Formula  Space group  Functional  Remark  Magnetic moment per atom [Bohr magnetons per atom]  measured
Pr2Pd3P4  P-4m2  r2SCAN  4f moments left out  0.0  -
V3Ru4Si  P4/mmm  r2SCAN  -  0.3  -
In1 K1 Se2  I4̄2d, #122  r2SCAN+rVV10  -  0.0  -
Bi3 S6 Sb1  P2₁/m, #11  HSE06  -  0.0  -
Ba2 Cu2 O10 Pt1 Sr1 Y2  C2/m, #12  r2SCAN+U  -  0.0  -
perovskite lanthanum titanium trioxide  Pnma, #62  r2SCAN  -  0.0  LaTiO3 (phase not stated): saturation moment per atom 0.0014 μB (polycrystal, 4.2 K, weak ferromagnet, approximate value)
As2 Cu3 K1 Li2  R3̄m, #166  r2SCAN  -  0.0  -
cubic perovskite CaNiH₃  -  r2SCAN  -  0.0  -